At the GGA-PBEsol level, a neutral Rb monovacancy (9-fold site) in Cs4Rb2SbBi in P-6m2, no. 187 (32-atom cell, from the pure elements) shows a formation energy of 1.1 eV.
At the GGA-PBEsol level, a neutral Sc monovacancy (next to 4 Hf and 8 Zr) in Sc2HfZr4Ti in P4/mmm, no. 123 (32-atom cell, from the pure elements) shows a formation energy of 2.2 eV.
According to GGA-PBEsol, a neutral Cd monovacancy in Cd2HgZnSe4 in P-4m2, no. 115 (32-atom cell, from the pure elements) has a formation energy of 2.9 eV.
According to r2SCAN+D4, a neutral Te monovacancy in Ga2TeSe in P-6m2, no. 187 (32-atom cell, from the pure elements) (remark: doubtful: it includes the strain energy of another functional's geometry) has a formation energy of 2.8 eV.
According to AM05, a neutral Ga monovacancy in Mg7In2Ga in P3m1, no. 156 (70-atom cell, from the pure elements) (remark: doubtful: it includes the strain energy of another functional's geometry) has a formation energy of 1.0 eV.
According to r²SCAN, a neutral Si-on-Sn antisite (site 2 of 4) in Sn4SiGe5 in Cm, no. 8 (30-atom cell, from the pure elements) has a formation energy of 0.2 eV.
At the r2SCAN+rVV10 level, a neutral Te monovacancy (site 3 of 7) in Ge2Sb4STe7 in Cm, no. 8 (42-atom cell, from the pure elements) (remark: doubtful: it includes the strain energy of another functional's geometry) shows a formation energy of 1.3 eV.
According to r²SCAN, a neutral Al-on-B antisite (site 1 of 3) in AlBAs2 in P1 (24-atom cell, from the pure elements) has a formation energy of -0.8 eV.
At the HSE06+D3(BJ) level, a neutral S monovacancy (site 3 of 4) in ZrSn4S4Se6 in P3m1, no. 156 (45-atom cell, from the pure elements) (remark: doubtful: it includes the strain energy of another functional's geometry) shows a formation energy of 1.8 eV.
According to HSE, a neutral Ir monovacancy (site 3 of 4) in ZrTa3Ir4Si4 in Pm, no. 6 (24-atom cell, from the pure elements) (remark: doubtful: it includes the strain energy of another functional's geometry) has a formation energy of 3.4 eV.
At the HSE level, a neutral Te monovacancy (next to 2 Hg and 2 Zn) in Hg3Zn3Se4Te2 in Cm, no. 8 (36-atom cell, from the pure elements) shows a formation energy of 1.6 eV.
According to optPBE-vdW, a neutral Zn vacancy (site 2 of 5) in MgCd2Zn5O8 in Pm (32-atom cell, from the pure elements) (remark: doubtful: it includes the strain energy of another functional's geometry) has a formation energy of 5.3 eV.
At the r²SCAN level, a neutral S monovacancy (next to 1 Pt and 2 Sn) in a sheet of TaSnPtS6 (27-atom cell, from the pure elements) (remark: doubtful: it includes the strain energy of another functional's geometry) shows a formation energy of 0.4 eV.
At the SCAN+rVV10 level, a neutral O monovacancy (next to 2 Zr) in Ba3Zr2TaO9 in P-3m1, no. 164 (30-atom cell, from the pure elements) (remark: doubtful: it includes the strain energy of another functional's geometry) shows a formation energy of 7.3 eV.
At the r²SCAN level, a neutral N vacancy (next to 2 Ge and 1 Si) in SnGe4SiN8 in I-4 (28-atom cell, from the pure elements) shows a formation energy of 3.4 eV.
At the GGA-PBEsol level, a neutral F interstitial in Cs2Tl3Br5 in C2/m (30-atom cell, from the pure elements) shows a formation energy of -1.6 eV.
According to r²SCAN, neutral C at an interstitial site in Ca2PtNi3 in R-3m, no. 166 (24-atom cell, from the pure elements) has a formation energy of -0.1 eV.
At the SevenNet-0 (machine-learned potential) level, a neutral Cu vacancy (site 3 of 4) in PtPd2Cu9 in P4/mmm (48-atom cell, from the pure elements) shows a formation energy of 0.9 eV.
At the GAM level, a neutral Ge-on-Si antisite (site 3 of 4) in Si2CGe in Pmc21 (32-atom cell, from the pure elements) (remark: doubtful: it includes the strain energy of another functional's geometry) shows a formation energy of 0.3 eV.
According to r2SCAN-L, a neutral Ag monovacancy in ScAgZn2 in Fm-3m, no. 225 (32-atom cell, from the pure elements) (remark: doubtful: it includes the strain energy of another functional's geometry) has a formation energy of 1.6 eV.
According to r²SCAN, a neutral Pt-on-Ga antisite (8-fold site) in La2ScPt4Ga3 in P-4m2 (30-atom cell, from the pure elements) has a formation energy of 0.0 eV.
According to vdW-DF3-opt1, a neutral Hg-on-Zn antisite (site 2 of 2) in Cd2HgZn2S5 in Cm, no. 8 (30-atom cell, from the pure elements) (remark: doubtful: it includes the strain energy of another functional's geometry) has a formation energy of 1.4 eV.
At the PET-OMat-S (machine-learned potential) level, a neutral Eu-on-Pt antisite in EuPt2Si2 in Fmmm, no. 69 (30-atom cell, from the pure elements) shows a formation energy of 2.6 eV.
According to MACE-MPA-0 (machine-learned potential), a neutral V vacancy in Nb4VN5 in P-6m2 (40-atom cell, from the pure elements) has a formation energy of 1.7 eV.